Simulation summary

GaTaO4 (I41/a, No. 88) | DFT (r2SCAN) | net moment: 0.0 μB/atom